Computed values

According to r²SCAN ΔSCF on r²SCAN+rVV10 geometries, an N atom (in a molecule with no bond to the surface; bonded to 2 H and C; donating an H bond to O) of intact adsorbed (3-aminopropyl)triethoxysilane on am-SiO$_{2}$ with a surface concentration of 4.1 Si-CH$_{3}$ moieties per nm² (0.69 nm⁻² coverage) (remark: not checked against measurements; one small patch, and a learned potential made the glass) has a core-level N 1s binding-energy shift (relative to N bonded to 2 H and C in gaseous APTES) of -1.21 eV, an initial-state part of the N 1s shift (relative to N bonded to 2 H and C in gaseous APTES) of -0.31 eV and a final-state (screening) part of the N 1s shift (relative to N bonded to 2 H and C in gaseous APTES) of -0.90 eV. According to r²SCAN ΔSCF on r²SCAN+rVV10 geometries, an N atom (in Cl2H3HfN2; bonded to 2 H, N and Hf) of the adsorbed product of the step N-HfCl3* + N2H4 → N-HfCl2(NHNH2)* + HCl (earlier: HfCl4 binds at N-H and loses Cl as HCl) on (0001) face of beta-Si$_{3}$N$_{4}$ bearing 6.0 NH$_{2}$ and 6.0 NH species per square nanometre (0.67 nm⁻² coverage) (remark: not checked against measurements; the product may have lower forms) has a core-level N 1s binding-energy shift (relative to N bonded to 2 H and N in gaseous N2H4) of -1.77 eV, an initial-state part of the N 1s shift (relative to N bonded to 2 H and N in gaseous N2H4) of 0.25 eV and a final-state (screening) part of the N 1s shift (relative to N bonded to 2 H and N in gaseous N2H4) of -2.02 eV. At the HSE06 ΔSCF on r²SCAN geometries level, a substitutional N impurity paired with a substitutional C impurity ($\mathrm{N_{Si}}$–$\mathrm{C_{Si}}$) in Si (charge -1, atom: N with 3 Si at 1.83 Å, part of the defect) (remark: such values missed their lab check; one k-point can split like atoms by about 0.3 eV) shows a core-level N 1s binding-energy shift (relative to N on Si's site at charge -1) of 0.30 eV. At the HSE06 ΔSCF on r²SCAN+rVV10 geometries level, an N atom (bonded to H and 2 C, and to Al of the surface) of intact adsorbed HNMe2 on clean α-Al$_{2}$O$_{3}$(0001) (0.73 nm⁻² coverage) (remark: not checked against measurements) shows a core-level N 1s binding-energy shift (relative to N bonded to H and 2 C in gaseous HNMe2) of 1.51 eV. According to PBEsol ΔSCF on r²SCAN geometries, a H interstitial paired with P on the N site ($\mathrm{H_{i}}$–$\mathrm{P_{N}}$) in GaN (charge -1, atom: N with 4 Ga at 1.91 to 1.99 Å, 2.4 Å from the defect) (remark: such values missed their lab check) has a core-level N 1s binding-energy shift (relative to the perfect crystal) of -0.90 eV. At the r²SCAN ΔSCF on r²SCAN+rVV10 geometries level, an N atom (in C8H24N4Ta; bonded to 2 C and Ta, and to Rh of the surface; one of 2 alike) of reacted Ta(NMe2)5 (split into C8H24N4Ta (on Rh) and C2H6N (on Rh)) on clean Rh(111) (1.01 nm⁻² coverage) (remark: not checked against measurements; other products may be lower) shows a core-level N 1s binding-energy shift (relative to N bonded to 2 C and Ta in gaseous Ta(NMe2)5, the mean over its unlike such atoms, after adding the adsorbate-free surface's work function) of 0.67 eV, an initial-state part of the N 1s shift (relative to N bonded to 2 C and Ta in gaseous Ta(NMe2)5, the mean over its unlike such atoms, after adding the adsorbate-free surface's work function) of 2.99 eV and a final-state (screening) part of the N 1s shift (relative to N bonded to 2 C and Ta in gaseous Ta(NMe2)5, the mean over its unlike such atoms, after adding the adsorbate-free surface's work function) of -2.32 eV. At the PBEsol ΔSCF on HSE06 geometries level, an N atom (bonded to 1 Al at 1.86 Å and 3 Ga at 1.96 to 1.99 Å; 2.4 Å from the defect's centre; 4.1 Å into the Al0.25Ga0.75N from the interface at the N face (000-1) of GaN) at interstitial H (charge -1; 5.4 Å into the Al0.25Ga0.75N from the interface at the N face (000-1) of GaN) in a stack of fully strained Al$_{0.25}$Ga$_{0.75}$N on (0001) GaN (remark: atoms' shifts narrowly missed their lab check; one small model of the interface; the alloy is an ordered stand-in; includes this model's interface dipole) shows a core-level N 1s binding-energy shift (relative to the mean line inside the GaN without the defect) of -0.64 eV, an initial-state part of the N 1s shift (relative to the mean line inside the GaN without the defect) of -0.72 eV and a final-state (screening) part of the N 1s shift (relative to the mean line inside the GaN without the defect) of 0.08 eV. At the PBEsol ΔSCF on HSE06 geometries level, an N atom (bonded to 3 Si at 1.73 to 1.77 Å; 4.1 Å into the amorphous Si4O5N2 from the interface) in a stack of Si$_{4}$O$_{5}$N$_{2}$ film on the Si(001) substrate (remark: atoms' shifts narrowly missed their lab check; one small model of the interface) shows a core-level N 1s binding-energy shift (relative to the mean line inside the amorphous Si4O5N2) of 0.30 eV, an initial-state part of the N 1s shift (relative to the mean line inside the amorphous Si4O5N2) of 0.43 eV and a final-state (screening) part of the N 1s shift (relative to the mean line inside the amorphous Si4O5N2) of -0.13 eV.